Computed values

The (110) facet of Pb4TeSSe2 [P4mm, No. 99] (15.4-Å-thick slab) was studied in HSE06 hybrid DFT, where its VBM depth below vacuum equals 4.58 eV.
Within PBEsol+D3(BJ), the (010) facet of Ga2AlPAs2 [Cm, No. 8] (5.9-Å-thick slab) is found to have an E_vac − E_CBM of 4.97 eV.
Within PBE+D3(BJ), a neutral Se vacancy (next to 3 In) in InGaSe2 [P63mc] (32-atom cell) is found to have a calculated width of the largest electronic gap close to EF of 0.456 eV and a calculated E_LUMO − E_HOMO of 0.456 eV.
A neutral C vacancy (next to 4 Si) in WSiC2 [P3m1] (under -0.5% of biaxial strain in the (0001) plane (on the ordered crystal's own axes), 32-atom cell) was studied in DFT (PBEsol), where its density of states N(E) averaged over approximately EF ± 0.4 eV equals 0.364 states/eV per atom.
SnSi4C3Ge2 [P3m1, No. 156] was studied in DFT (PBEsol) (remark: without LO-TO splitting), where its highest-frequency Γ mode without LO–TO splitting equals 761 cm^-1.
Within DFT (PBEsol), the (110) facet of Ru2Cu3Al5 [C2/m, No. 12] (4.0-Å-thick slab) is found to have a density of states N(E) averaged over approximately EF ± 0.2 eV of 0.567 states/eV per atom.
sudburyite (PdSb) [P63/mmc, No. 194] was studied in PET-OMat-S (machine-learned potential), where its E_form equals -0.42 eV atom⁻¹.
Within MACE-MPA-0 (machine-learned potential), MgZn3Si4O12 [C2, No. 5] (remark: doubtful: the cell and its end members may not have kept one structure) is found to have an enthalpy of mixing ΔH_mix from the C2/c end members MgSiO3 and ZnSiO3 of 3.347 meV/atom.